DFT results

A neutral hydrogen interstitial in orthorhombic SrMg<sub>2</sub>Pd (Cmcm) (32-atom cell) was studied in BEEF-vdW, where its average DOS within approximately ±0.4 eV of the Fermi level equals 0.528 states/eV per atom.
monoclinic HfZrSn<sub>2</sub>S<sub>8</sub> (C2/m) was studied in DFT (r2SCAN), where its mass density equals 4.462 g/cc, its mean nearest-neighbour (NN) spacing equals 2.552 Å, its unit-cell edge length a equals 12.80 Å, its unit-cell parameter b equals 7.343 Å, its c equals 7.339 Å and its interaxial angle β in the conventional cell equals 124.5 °.
Within DFT (r2SCAN), tetragonal LaBi<sub>3</sub>(100) surface (I4/mmm) (7.1 Å film) is found to have an E<sub>vac</sub> − E<sub>F</sub> of 3.91 eV.
orthorhombic GaO(010) surface (Immm) (4.0 Å film) was studied in HISS (remark: doubtful: it includes the strain energy of another functional's geometry), where its specific surface energy equals 0.44 J/m2.